Simulation summary

compound & symmetry & method & remark & E_mix (ref. SrTiO3 and BaTiO3, both R-3c) [meV per atom] \\
\hline
ordered Ba0.5Sr0.5TiO3 & Fm-3m & PBEsol & doubtful: the cell and its end members may not have kept one structure & 6.756 \\